Computed values

[PET-OMat-S (machine-learned potential)] PtRh5Al6 (space group Cmmm, No. 65): volume = 13.7 Å³/atom
[PET-MAD-S 1.6+D3(BJ) (machine-learned potential)] BeZnSe2 (space group Pmc2_1, No. 26): bulk modulus = 71 GPa
[GGA-PBEsol] Cu2Ge (space group P4/nmm, No. 129), Cu_Ge^0, 24-atom supercell, Cu-rich conditions: defect formation energy = 0.80 eV
[HSE06+D3(BJ)] Ti3Sn6S6P2Se10 (space group Cm, No. 8), far configuration: density of states within about 0.4 eV of the Fermi level = 0.096 states/eV per atom
[r²SCAN] RhCo4Pt3 (space group C2/m), (010) surface, 5.3 Å film: density of states within about 0.2 eV of the Fermi level = 0.839 states/eV per atom, spin polarisation near the Fermi level = -60.73 %, largest spin moment on one atom = 2.256 μB
[EAM (force field)] AgCu7 (space group P4/mmm, No. 123): lowest optical phonon at the zone centre (negative if imaginary) = 63.33 cm⁻¹
[r2SCAN+SOC] (11-20) YAuSi surface (space group P-6m2, No. 187), d_slab = 8.5 Å: density of states within about 0.2 eV of the Fermi level = 0.456 states/eV per atom
[r²SCAN] Pd13Tl9 (space group P-3m1, No. 164): density of states within about 0.4 eV of the Fermi level = 0.346 states/eV per atom
[HSE] Al2BAs3 (space group Imm2, No. 44), B_i^0, calculated in a cell of 30 atoms: calculated widest gap near the Fermi level = 1.013 eV, calculated gap between filled and empty levels = 0.000 eV
[PET-OMAD-S (machine-learned potential)] MgCdSSe (space group P4/mmm, No. 123): elastic constant C44 = 33.45 GPa, Poisson's ratio (Hill average) = 0.277, longitudinal speed of sound in a polycrystal = 4.911 km/s, transverse speed of sound in a polycrystal = 2.728 km/s, elastic Debye temperature = 332.3 K
[r2SCAN+rVV10] NbNiAl2 (space group P4/mmm, No. 123): density of states within about 0.4 eV of the Fermi level = 0.388 states/eV per atom
[r²SCAN] Ti4Cu3O12 (space group Im-3), Hf substituting for Ti, 1 in 8: density of states within about 0.4 eV of the Fermi level = 0.303 states/eV per atom